{"compound": "Heusler Ni2ZrIn", "system": "gap: HSE06, wavelength: 365, period: 100, width: 30, height: 200", "method": "Meep, on r²SCAN", "ER of the wire-grid polarizer (WGP) at 365 nm [dB]": 48.3, "wire-grid transmission for the passed polarisation at 365 nm [%]": 56}
{"compound": "Sc7As3Te6", "space_group": "C2/m, no. 12", "method": "Meep, on r²SCAN+rVV10", "ER of the wire-grid polarizer (WGP) at 365 nm [dB]": 26.2, "wire-grid transmission for the passed polarisation at 365 nm [%]": 66}
{"compound": "Sc3TaN4", "space_group": "R-3m, no. 166", "method": "Meep, on r²SCAN", "ER of the wire-grid polarizer (WGP) at 365 nm [dB]": 9.5, "wire-grid transmission for the passed polarisation at 365 nm [%]": 75}
{"compound": "NbPt2", "space_group": "Immm", "system": "gap: HSE06, wavelength: 365, period: 100, width: 30, height: 150", "method": "Meep, on PBEsol", "ER of the wire-grid polarizer (WGP) at 365 nm [dB]": 42.0, "wire-grid transmission for the passed polarisation at 365 nm [%]": 65}
{"compound": "Pm6HgS4", "space_group": "Cmcm, no. 63", "method": "Meep, on r²SCAN", "ER of the wire-grid polarizer (WGP) at 365 nm [dB]": 12.2, "wire-grid transmission for the passed polarisation at 365 nm [%]": 60}
{"compound": "Y4ZnGa3", "space_group": "Imm2, no. 44", "system": "gap: HSE06, wavelength: 365, period: 100, width: 30, height: 150", "method": "an index that was given by hand", "remark": "with an index that was given by hand", "ER of the wire-grid polarizer (WGP) at 365 nm [dB]": 21.9, "wire-grid transmission for the passed polarisation at 365 nm [%]": 65, "Re(ñ) of the film at 365 nm": 1.69, "Im(ñ) of the film at 365 nm": 2.52}
{"compound": "ZrFe3Ge2", "space_group": "P63/mmc, no. 194", "method": "Meep, on r²SCAN", "ER of the wire-grid polarizer (WGP) at 365 nm [dB]": 25.4, "wire-grid transmission for the passed polarisation at 365 nm [%]": 65}
{"compound": "Sc5SiSe5", "space_group": "C2/m, no. 12", "method": "Meep, on r²SCAN", "ER of the wire-grid polarizer (WGP) at 365 nm [dB]": 22.9, "wire-grid transmission for the passed polarisation at 365 nm [%]": 67}